{"compound": "hydrolytic cleavage of the germanium–oxygen bond of the GeO₂ model compound Ge(OH)₃-OGe(OH)₃ by H₃O⁺ in aqueous acid", "system": "explicit solvation by 3 further H2O, 1 mol dm⁻³ etchant, by an associative mechanism", "method": "ωB97M-V/SMD//B3LYP-D4", "remark": "this method missed its lab check; probably too high, as the hydronium must stay beside the bond", "contribution of the gas-phase electronic energy to Δ‡G at T = 25 °C [kJ/mol]": -39.2, "ΔΔG‡_solv (continuum model, 25 °C) [kJ/mol]": 19.8, "zero-point vibrational energy (ZPVE) contribution to the Gibbs energy of activation at 25 °C [kJ/mol]": 8.8, "finite-temperature enthalpy correction to the Gibbs free energy barrier (without ZPVE) at 25 °C [kJ/mol]": -8.3, "contribution of the entropy of activation to ΔG‡ at 25 °C (−TΔS‡) [kJ/mol]": 73.8}
{"compound": "the aqueous cleavage of the Ge-Si bond of GeH2(SiH3)-SiH3 (a cluster model of SiGe) by water (helped by ethylenediamine)", "system": "3 further explicit waters, etchant at 1 mol/L, direct path with no adduct", "method": "ωB97M-V/SMD//B3LYP-D4", "remark": "this method missed its lab check; rough, as its top isn't a saddle; ωB97M-V's barriers for Ge and SiGe are far above those from measured etch rates", "contribution of the gas-phase electronic energy to Δ‡G at T = 25 °C [kJ/mol]": 144.7, "ΔΔG‡_solv (continuum model, 25 °C) [kJ/mol]": -58.9, "zero-point vibrational energy (ZPVE) contribution to the Gibbs energy of activation at 25 °C [kJ/mol]": 4.7, "finite-temperature enthalpy correction to the Gibbs free energy barrier (without ZPVE) at 25 °C [kJ/mol]": 1.2, "contribution of the entropy of activation to ΔG‡ at 25 °C (−TΔS‡) [kJ/mol]": 49.9}
{"compound": "Si(NHSiH₃)(OSiH₃)(OH)-NHSiH₃ + F⁻ reaction in water (Si–N cleavage, silicon oxynitride cluster model)", "system": "explicit solvation by 3 further H2O, 1 mol dm⁻³ etchant, by an associative mechanism", "method": "ωB97M-V/SMD//B3LYP-D4", "remark": "this method missed its lab check; ωB97M-V's Si-N barriers are far below those from measured etch rates", "contribution of the gas-phase electronic energy to Δ‡G at T = 25 °C [kJ/mol]": -79.2, "ΔΔG‡_solv (continuum model, 25 °C) [kJ/mol]": 67.0, "zero-point vibrational energy (ZPVE) contribution to the Gibbs energy of activation at 25 °C [kJ/mol]": 10.4, "finite-temperature enthalpy correction to the Gibbs free energy barrier (without ZPVE) at 25 °C [kJ/mol]": -9.0, "contribution of the entropy of activation to ΔG‡ at 25 °C (−TΔS‡) [kJ/mol]": 78.0}
{"compound": "the aqueous oxidation of the Si-Ge bond of Si(GeH3)3-GeH3 (a cluster model of SiGe) by H2O2", "system": "3 further explicit waters, etchant at 1 mol/L, multistep oxidation", "method": "ωB97M-V/SMD//B3LYP-D4", "remark": "this method missed its lab check; ωB97M-V's barriers for Ge and SiGe are far above those from measured etch rates", "contribution of the gas-phase electronic energy to Δ‡G at T = 25 °C [kJ/mol]": 59.5, "ΔΔG‡_solv (continuum model, 25 °C) [kJ/mol]": 24.9, "zero-point vibrational energy (ZPVE) contribution to the Gibbs energy of activation at 25 °C [kJ/mol]": -4.3, "finite-temperature enthalpy correction to the Gibbs free energy barrier (without ZPVE) at 25 °C [kJ/mol]": 0.4, "contribution of the entropy of activation to ΔG‡ at 25 °C (−TΔS‡) [kJ/mol]": 54.7}